When antifluorite Be2C ((001) plane strained biaxially by -1.5%) is calculated with PBEsol, the energy relative to the unstrained cell is 5.808 meV/atom and the mean in-plane stress, positive in tension is -9.462 GPa.
When MgO (Fm-3m) (-1.2% biaxial strain in the (111) plane) is calculated with rigid-ion Morse (force field), the energy relative to the unstrained cell is 3.041 meV/atom and the mean in-plane stress, positive in tension is -4.345 GPa.